First-principles data

With LAK, we obtain for orthorhombic GaAlSrPo4 (space group I222) (remark: doubtful: it includes the strain energy of another functional's geometry) a ΔE_mix vs. I422 SrAl2Po4 and I422 SrGa2Po4 of 1.781 meV per atom.